Computed values

1. Ru (P63/mmc), Mn-N pair (Mn on Ru's site and interstitial N), 96-site supercell, 4.26 Å apart, sharing 1 host neighbour, N beside 6 Ru: r²SCAN shortest N-Ru distance 2.00 Å